First-principles data

Mo1 O6 Ti1 Zr1 (Pc) | hybrid DFT (HSE06) | largest sphere-integrated Mo moment magnitude: 1.08 μB
Co1 O9 Sb2 Sr3 (C2/m) | hybrid DFT (HSE06) | largest sphere-integrated Co moment magnitude: 2.62 μB
Ba1 Mo8 O24 Sr7 (P2) | hybrid DFT (HSE06) | largest sphere-integrated Mo moment magnitude: 0.97 μB
Bi5 In1 Sr8 (I4̄) | hybrid DFT (HSE06) | largest sphere-integrated In moment magnitude: 0.60 μB
Cu1 K2 O10 Si4 (P2₁/m) | hybrid DFT (HSE06) | largest sphere-integrated Cu moment magnitude: 0.77 μB
RbCrSnO4 (Pm) | hybrid DFT (HSE06) | largest sphere-integrated Cr moment magnitude: 2.51 μB
Ca1 Mo2 O9 P2 (Pnma) | hybrid DFT (HSE06) | largest sphere-integrated Mo moment magnitude: 1.70 μB
Mn6 O23 Sr12 (P1̄) | hybrid DFT (HSE06) | largest sphere-integrated Mn moment magnitude: 3.17 μB
Ce5 N8 Th3 (R3̄m) | hybrid DFT (HSE06) | largest sphere-integrated Ce moment magnitude: 0.92 μB
Na2Li2RhO4 (C2/m) | hybrid DFT (HSE06) | largest sphere-integrated Rh moment magnitude: 0.59 μB
MnF2 (Fm-3m) | hybrid DFT (HSE06) | largest sphere-integrated Mn moment magnitude: 4.41 μB [measured: MnF2 (rutile, P42/mnm): ordered moment = 5 μB (for Mn)]
Cs2 Fe1 O5 Rb4 Zn1 (Cm) | hybrid DFT (HSE06) | largest sphere-integrated Fe moment magnitude: 3.27 μB | largest sphere-integrated O moment magnitude: 0.14 μB